Simulation summary

- Ba(C6H4O2N)(NO3) (space group P-1), (010) surface plane: r2SCAN+rVV10 ionisation energy 7.3 eV
- NaCuSe2(010) (space group Pnnm): r2SCAN ionisation energy 5.8 eV
- Lu3AlO6 (space group R-3), (21-31) surface: PBEsol ionisation energy 5.0 eV
- EuAgF4(112) (space group I41/amd): r2SCAN ionisation energy 6.4 eV
- wolframite InTaO4 (space group P2/c), (010) surface: r2SCAN ionisation energy 7.3 eV
- trisodium antimonate (Na3SbO4) (space group P2/c), (10-1) surface plane: r2SCAN ionisation energy 5.4 eV
- Cd4TeSe2S(102) (space group I-42m): r2SCAN+rVV10 ionisation energy 5.9 eV
- Ca3MgTe4 (space group R-3m), (01-18) surface: r2SCAN ionisation energy 5.0 eV
- normal spinel magnesium aluminium oxide(100): r2SCAN ionisation energy 6.5 eV
- KIrSe2 (space group P-3m1), (0001) surface: r2SCAN ionisation energy 1.3 eV
- Cd2OTe(102) (space group I-42d): r2SCAN+rVV10 ionisation energy 5.4 eV
- MgAs2 (space group Pna21), (100) surface: r2SCAN ionisation energy 4.7 eV
- CaMg3O4(201) (space group Cmmm): r2SCAN ionisation energy 4.9 eV
- sodium hexafluoroarsenate(V) (NaAsF6) (space group Fm-3m), (100) surface plane: r2SCAN ionisation energy 10.2 eV
- NaHoCl4 (space group P-1), (111) surface: r2SCAN+rVV10 (remark: 4f levels left out) ionisation energy 7.9 eV
- Cs2TeS4(110) (space group C2/m): r2SCAN+rVV10 ionisation energy 3.6 eV
- ordered CdTe0.2S0.8(210) (space group I-4): r2SCAN+rVV10 ionisation energy 6.0 eV
- KGe3As3(001) (space group Pnma): r2SCAN ionisation energy 3.3 eV
- Al2SiS (space group I-42d), (110) surface: r2SCAN+rVV10 ionisation energy 5.3 eV
- KSbTeO6(0001) (space group P-31c): r2SCAN ionisation energy 5.9 eV
- ScAlSe3 (space group Ama2), (010) surface: r2SCAN+rVV10 ionisation energy 6.4 eV
- La3YO6(111) (space group Ia-3): r2SCAN ionisation energy 4.9 eV
- zincblende cadmium monosulfide(110): r2SCAN+rVV10 ionisation energy 6.3 eV [expt.: CdS (phase not stated): ionisation energy 6.7 eV (single crystal, (110) face, 1x1 surface)]
- KSrCl3(0001) (space group R-3): r2SCAN+rVV10 ionisation energy 7.0 eV
- Cs2Ca2TeO6(0001) (space group R-3): r2SCAN ionisation energy 2.5 eV
- K2HgSnSe4(100) (space group I-42m): r2SCAN ionisation energy 5.9 eV
- BaSnS3 (space group Pnma), (011) surface: r2SCAN ionisation energy 5.6 eV
- scheelite-type calcium wolframate(001): r2SCAN ionisation energy 7.9 eV
- sodium dititanate (Na2Ti2O5) (space group C2/m), (001) surface plane: r2SCAN ionisation energy 6.0 eV
- Ba2Sr2Bi2O(001) (space group I4/mmm): r2SCAN+rVV10 ionisation energy 2.9 eV
- cesium tetrathiotungstate (Cs2WS4) (space group Pnma), (001) surface plane: r2SCAN+rVV10 ionisation energy 5.2 eV
- tetragonal spinel copper manganite(110): r2SCAN ionisation energy 5.0 eV